{"formula": "EuRhAl4Si2 (europium rhodium aluminum silicide)", "sg": "P4/mmm", "xc": "r²SCAN", "average interband contribution to Im(ε) in the 800–2500 nm range": 31}
{"formula": "Fe2PtCu intermetallic", "sg": "Cmmm", "xc": "r²SCAN", "average interband contribution to Im(ε) in the 800–2500 nm range": 28}